Computed values

C in No. 227, substitutional oxygen, M_tot = 1 μ_B at q = -1, M_tot = 0 μ_B at q = -2 by r2SCAN + one-dimensional multiphonon theory with HSE06 coupling (remark: one charge would lose its carrier to a band; such values missed their lab check badly, and real capture can be far faster) => σ_n (direct multiphonon, 300 K, q = -1) 5e-24 cm²